Calculated properties

## MnPt3Cu [Cmcm], (001) surface, 5.8 Å film
r2SCAN results
remark: not the ground state
work function φ: 5.03 eV

## HfZrMoZn(110) surface [F-43m], film thickness 7.0 Å
HSEsol+SOC results
work function φ: 4.43 eV

## LaRuSi2(010) surface [P2_1/m], film thickness 10.2 Å
HSE06 results
work function φ: 3.64 eV

## NbSi(001) surface [P2_13], film thickness 5.0 Å
PBEsol results
work function φ: 4.01 eV

## Hf2GaC(11-20) surface [P6_3/mmc], film thickness 4.9 Å
HSE06 results
work function φ: 3.52 eV

## MgCuZn2Se4(100) surface [I-42m], film thickness 5.6 Å
r2SCAN+D3(BJ) results
work function φ: 4.02 eV

## TiVSn(001) surface [I4/mmm], film thickness 14.3 Å
LDA results
work function φ: 4.05 eV

## Sr2PtZn(100) surface [P2_1/m], film thickness 17.3 Å
HISS results
work function φ: 2.96 eV

## BaLa3(110) surface [P4/mmm], film thickness 10.5 Å
PBEsol results
work function φ: 2.64 eV

## KSrBi [P63/mmc], (10-10) surface, 20.4 Å film
WC results
work function φ: 3.07 eV

## HfZrGe2 [Pmc21], (010) surface, 5.3 Å film
rev-vdW-DF2 results
work function φ: 4.15 eV

## Fe2Co3(0001) surface [R-3m], film thickness 8.1 Å
HSE06 results
work function φ: 3.89 eV

## TiTaW2(010) surface [Imm2], film thickness 9.0 Å
HSE06 results
work function φ: 4.89 eV

## Au2Al(110) surface [Fm-3m], film thickness 8.5 Å
r2SCAN results
remark: doubtful
work function φ: 4.69 eV

## MgAgCuIn [F-43m], (110) surface, 6.9 Å film
TM results
remark: doubtful: the cells may differ in a second way, such as a distortion that only some of them made, so their differences needn't come from the stated change
work function φ: 4.30 eV

## ordered Hf1.5Zr0.5BiP(11-20) surface [P3m1], film thickness 3.8 Å
HSE06 results
work function φ: 4.40 eV

## Ti4CoZn3(110) surface [P4/mmm], film thickness 6.4 Å
r2SCAN results
remark: doubtful
work function φ: 4.16 eV

## Ta2Rh3(010) surface [Fdd2], film thickness 9.8 Å
PBEsol results
work function φ: 4.64 eV

## MoNiB2, (001) film, about 13 Å thick (on the ordered crystal's own axes), with Co for the outermost Ni
HSE06 results
remark: doubtful
work function φ: 4.35 eV

## ordered Hf2Sn0.5Ge0.5(101) surface [P4/mcc], film thickness 8.4 Å
PBEsol results
work function φ: 3.69 eV

## Mg2HfGa5(100) surface [I4/mmm], film thickness 10.0 Å
PBEsol results
work function φ: 3.97 eV

## Hf2PdCu2(100) surface [P4/mbm], film thickness 3.4 Å
r2SCAN+D3(BJ)-ATM results
work function φ: 4.00 eV

## Rh2Sn3(11-20) surface [P6_3/mmc], film thickness 6.3 Å
HSE12s results
work function φ: 4.65 eV

## HfAuAg(110) surface [P4/mmm], film thickness 7.5 Å
SOGGA results
work function φ: 4.39 eV